DFT results

Task: estimate the rigid-ion Morse (force field) result for cubic barium titanate (+2.4% (001) biaxial strain).
Answer: energy relative to the unstrained cell 8.915 meV/atom and mean in-plane stress, positive in tension 4.492 GPa

Task: estimate the SevenNet-0 (machine-learned potential) result for LaYAl$_2$O$_6$ (I$\bar{4}$2m, No. 121) (+0.8% uniaxial deformation along [100]).
Answer: energy relative to the unstrained cell 0.518 meV/atom and uniaxial stress, positive in tension 1.923 GPa

Q: What does SCAN give for TaNb3N4 (Pmm2) (+4.5% biaxial strain in the (001) plane)?
A: The energy relative to the unstrained cell is 93.74 meV/atom and the mean in-plane stress, positive in tension is 28.92 GPa.

Task: estimate the SevenNet-l3i5 (machine-learned potential) result for HfZrGe$_2$O$_8$ (I$\bar{4}$, No. 82) (+0.75% (100) biaxial strain).
Answer: energy relative to the unstrained cell 1.220 meV/atom and mean in-plane stress, positive in tension 2.446 GPa

Task: estimate the SevenNet-0 (machine-learned potential) result for HfVO4 (Pc) (-1.5% biaxial strain in the (010) plane).
Answer: energy relative to the unstrained cell 3.801 meV/atom and mean in-plane stress, positive in tension -3.768 GPa

Q: What does SevenNet-0 (machine-learned potential) give for ScInO$_3$ (R32, No. 155) (+1% (0001) biaxial strain)?
A: The energy relative to the unstrained cell is 2.223 meV/atom and the mean in-plane stress, positive in tension is 2.807 GPa.

Q: What does DFT-PBEsol give for zirconium disulfide (ZrS$_2$) (P$\bar{3}$m1, No. 164) (-2.25% (0001) biaxial strain) (remark: doubtful: it includes the strain energy of another functional's geometry)?
A: The energy relative to the unstrained cell is 9.278 meV/atom.

Task: estimate the PW91 result for zinc-blende BP (F-43m) (+2.4% biaxial strain in the (001) plane).
Answer: energy relative to the unstrained cell 14.58 meV/atom and mean in-plane stress, positive in tension 8.442 GPa